DFT results

[HSE] Si self-diffusion along the Σ7 (321)[-111] symmetric tilt grain boundary in diamond-cubic Si, charge 0 (remark: not checked against measurements): migration barrier of the Si vacancy (along [-111]) = 2.64 eV, migration barrier of the Si vacancy (along [1-45]) = 2.64 eV, migration barrier of the Si self-interstitial (along [-111]) = 1.39 eV, migration barrier of the Si self-interstitial (along [1-45]) = 1.58 eV